First-principles data

We ran DFT-LDA on tetragonal cadmium indium sulfide [I-4] and found that its calculated smallest direct gap is 1.308 eV. Experiment gives CdIn2S4 (spinel, Fd-3m) a smallest direct gap of 2.62 eV (300 K, allowed transition, optical).
We ran HSE12 on orthorhombic SnSi7 [Pmm2] (under 0.5 GPa pressure) and found that its calculated smallest direct gap is 1.142 eV.